Simulation summary

r2SCAN+rVV10 gives a shorted capacitor of tetragonal (P4mm) BaTiO3 (001) between Cr(001) electrodes (16 cation planes thick, ending in TiO2 below and BaO above, bcc Cr strained to fit the film, single domain, polarized away from the top interface, reached by spontaneous reversal from the opposite polarity, at the interface that the polarization points away from) (remark: not checked against measurements) an O(film)–Cr(electrode) contacts per unit interface area of 6.4 per nm², a min. contact length (film O to electrode Cr) of 1.75 angstrom, a ⟨d⟩ of O(film)–Cr(electrode) contacts of 1.75 angstrom, a Ba(film)–Cr(electrode) contacts per unit interface area of 31.8 per nm², a min. contact length (film Ba to electrode Cr) of 2.76 angstrom and a ⟨d⟩ of Ba(film)–Cr(electrode) contacts of 3.49 angstrom.